Compound; System; Theory; Remark; Harmonic frequency [cm-1]
α-cristobalite SiO2(101) surface with 4.9 single silanol groups per nm²; "band of the bend of OH bonded to Si (mixed with the Si-O stretch of OH bonded to Si; one mode per cell) at the reacting site before the step O-MoCl4* + N2H4 → O-MoCl3(NHNH2)* + HCl (earlier: MoCl5 binds at O-H and loses Cl as HCl), 1.6 nm² per periodic cell"; GGA-PBEsol; such values missed their lab check in r2SCAN+rVV10; 892